Task: estimate the harmonic transition-state theory on r2SCAN+rVV10//rev-vdW-DF2 result for HCOOH(ads) → CHOH(ads) + O(ads) on Mo(110) at a (CH3)3CN precoverage of 2.9 nm⁻² (cell cross-section 1.75 nm^2) (remark: the same calculation in rev-vdW-DF2 missed its lab check on clean surfaces' barriers).
Answer: log10 of the forward rate constant in s⁻¹ (200 °C) 9.2, log10 of the forward rate constant in s⁻¹ (300 °C) 9.9, log10 of the forward rate constant in s⁻¹ (400 °C) 10.4 and log10 of the backward rate constant in s⁻¹ (300 °C, per site at unit coverages) -4.2